Ti₂RuNiGe₂ (space group Pmn2₁) | DFT-PBEsol | density of states within about 0.4 eV of the Fermi level: 0.682 states/eV per atom
CaRu₆P₄ (space group P6̄m2) | LAK | density of states within about 0.4 eV of the Fermi level: 0.493 states/eV per atom
L12 trinickel silicide, Ir_Ni, 1 in every 24 substituted | r²SCAN+rVV10 | density of states within about 0.4 eV of the Fermi level: 0.629 states/eV per atom
Sr₂Ca₆RhAg (space group Fm3̄m), Ba_Sr, 1 in every 8 substituted | SG4 | density of states within about 0.4 eV of the Fermi level: 0.798 states/eV per atom
Co₂AlSi (space group Fm3̄m) | DFT-HSE06 | density of states within about 0.4 eV of the Fermi level: 0.216 states/eV per atom | spin polarisation near the Fermi level: 23.04 % | largest spin moment on one atom: 0.936 μB
Ti₆AlPb (space group P3̄m1) | DFT-HSE06 | density of states within about 0.4 eV of the Fermi level: 0.600 states/eV per atom
Pt₇Cu (space group Fm3̄m), Pb_Pt (next to 2 Cu and 10 Pt), x_Pb = 1.79% | DFT-r2SCAN | density of states within about 0.4 eV of the Fermi level: 1.067 states/eV per atom
Y4SiSb2 (space group I-42d), Bi substituting for Sb, 1 in 8 | DFT-PBEsol | density of states within about 0.4 eV of the Fermi level: 0.778 states/eV per atom
Hf3TiC4 (space group C2/m) | DFT-HSE06 | density of states within about 0.4 eV of the Fermi level: 0.102 states/eV per atom
Mg₂Sc₃Hf (space group P4/mmm), Scᵢ[0], 24-atom supercell | DFT-PBEsol | density of states within about 0.4 eV of the Fermi level: 1.118 states/eV per atom
TaCuAl₆ (space group P4/mmm), V_Al[0] (next to 8 Al and 4 Cu), 32-atom supercell | DFT-PBEsol | density of states within about 0.4 eV of the Fermi level: 0.482 states/eV per atom
La₂Ni₃AgSi₄ (space group P4̄m2), V_Ni[0] (4-fold site), 30-atom supercell | DFT-PBEsol | density of states within about 0.4 eV of the Fermi level: 0.471 states/eV per atom
Pt₂CuGa (space group P4/mmm) | LDA (VWN) | density of states within about 0.4 eV of the Fermi level: 0.231 states/eV per atom
Y₃GaN (space group R3̄m), Al_Ga, 1 in every 7 substituted | DFT-PBEsol | density of states within about 0.4 eV of the Fermi level: 0.362 states/eV per atom
La₃Ni₇Cu₂ (space group C2/m) | HISS | density of states within about 0.4 eV of the Fermi level: 0.394 states/eV per atom
4Ha-tantalum diselenide, S_Se (site 1 of 4), 1 in every 24 substituted | rVV10 | density of states within about 0.4 eV of the Fermi level: 0.690 states/eV per atom
SrMg4Ge3 (space group P4/mmm), Ca substituting for Sr, 1 in 4 | DFT-HSE06 | density of states within about 0.4 eV of the Fermi level: 0.119 states/eV per atom
Ag₃Al (space group C2/c) | DFT (LDA) | density of states within about 0.4 eV of the Fermi level: 0.291 states/eV per atom
HfPt₂Se₄Te₂ (space group P1) | rev-vdW-DF2 | density of states within about 0.4 eV of the Fermi level: 0.304 states/eV per atom
Ta3AlC2 (space group P63/mmc), Mg substituting for Al, 1 in 8 | DFT-HSE06 | density of states within about 0.4 eV of the Fermi level: 0.192 states/eV per atom
Ca₃Zn₂Ga₉ (space group C2/m), Ta_Ca (12-fold site), 1 in every 6 substituted | DFT-PBEsol | density of states within about 0.4 eV of the Fermi level: 0.323 states/eV per atom
Ti₄InSbN₂ (space group P6̄m2), V_In[0], 32-atom supercell | r²SCAN+D3(BJ) | density of states within about 0.4 eV of the Fermi level: 0.599 states/eV per atom
Magnéli phase Ti₆O₁₁, P_O (site 1 of 11), 1 in every 22 substituted | DFT-r2SCAN | density of states within about 0.4 eV of the Fermi level: 0.387 states/eV per atom | spin polarisation near the Fermi level: 39.57 % | net spin moment of the cell: 2.933 μB | largest spin moment on one atom: 0.472 μB
Ti₂GaN MAX phase, Ta_Ti, 1 in every 16 substituted | DFT-HSE06 | density of states within about 0.4 eV of the Fermi level: 0.306 states/eV per atom
LiNb₄O₆ (space group Pmmm) | DFT-r2SCAN | density of states within about 0.4 eV of the Fermi level: 0.246 states/eV per atom
Zr₃Au₂In (space group P4/mmm) | HSE12s | density of states within about 0.4 eV of the Fermi level: 0.760 states/eV per atom
MgLaSn₂ (space group I4̄2m) | MGGAC | density of states within about 0.4 eV of the Fermi level: 0.238 states/eV per atom
infinite-layer SrCuO₂, Bi_Cu, 1 in every 8 substituted | vdW-DF-cx (remark: doubtful: the average over energy may be far from the value at the Fermi level itself, and can even change the other way) | density of states within about 0.4 eV of the Fermi level: 0.170 states/eV per atom
Ti3Si (space group Pm-3n), Hf substituting for Ti, 1 in 24 | DFT-PBEsol | density of states within about 0.4 eV of the Fermi level: 1.378 states/eV per atom
L12 NbRu₃ | MS1 | density of states within about 0.4 eV of the Fermi level: 1.060 states/eV per atom
La₄Pt₄MgIn (space group P4/m) | WC+SOC | density of states within about 0.4 eV of the Fermi level: 0.675 states/eV per atom
NiSnSb (space group R3̄m), In_Sn, x_In = 25% | HISS | density of states within about 0.4 eV of the Fermi level: 0.336 states/eV per atom